Compound  Symmetry  System  Method  Remark  E_surf [J/m^2]  expt.
tetragonal NbTiO4 (100)  I-4m2  5.9 Å film  PET-OMat-S (machine-learned potential)  -  0.60  -
tetragonal Zn3Ge (100)  I4/mmm  6.0 Å film  r2SCAN meta-GGA  doubtful: it includes the strain energy of another functional's geometry  0.81  -
trigonal TiMoN2 (10-10)  P-3m1  7.4 Å film  PET-MAD-S 1.6 (machine-learned potential)  -  2.14  -
rhombohedral In5PAs2Sb2 (11-20)  R3m  6.7 Å film  DFT (PBE)  -  0.41  -
rhombohedral YInTeSe (11-20)  R3m  8.4 Å film  DFT-LDA  doubtful: it includes the strain energy of another functional's geometry  0.66  -
orthorhombic Ni3AgZn4 (010)  Cmmm  12.0 Å film  DFT (PBEsol)  -  1.98  -
orthorhombic InI (100)  Cmcm  4.7 Å film  DFT-LDA  doubtful: it includes the strain energy of another functional's geometry  0.19  -
orthorhombic PdSeS (010)  Pca21  5.7 Å film  optB88-vdW  doubtful: it includes the strain energy of another functional's geometry  0.57  -
cubic Li2PtGa (110)  F-43m  8.5 Å film  PET-MAD-S 1.6 (machine-learned potential)  -  0.97  -
hcp Cu (10-10)  P63/mmc  6.6 Å film  DFT-LDA  doubtful: it includes the strain energy of another functional's geometry  1.81  Cu (Fm-3m): mean surface energy = 1.78 J/m²
orthorhombic AgCuS (100)  Cmcm  3.9 Å film  DFT (PBE)  -  0.29  -
tetragonal MoCu2Al (110)  P4/mmm  5.9 Å film  DFT (PBE)  -  1.78  -
CuPt-ordered InAlP2 (11-20)  -  8.1 Å film  PET-MAD-S 1.6+D3(BJ) (machine-learned potential)  -  0.94  -
α-cristobalite SiO2 (001)  P41212  7.0 Å film  DFT (PBEsol)  -  2.05  SiO2 (amorphous): mean surface energy = 0.26 J/m² (siloxane (Si-O-Si) surface)
monoclinic GeSiN2O (100)  P21  9.7 Å film  PET-OMat-S (machine-learned potential)  -  1.67  -
rhombohedral Sr2NI (11-20)  R-3m  5.9 Å film  CHGNet 0.3.0 (machine-learned potential)  -  0.38  -